Q: What does r²SCAN+rVV10 give for an individual Mn adatom on Cu(111) at +3% (tensile) in-plane biaxial strain (remark: this method missed its lab check on metal adatoms)?
A: The adatom binding energy relative to the free atom (negative = bound) is -2.696 eV.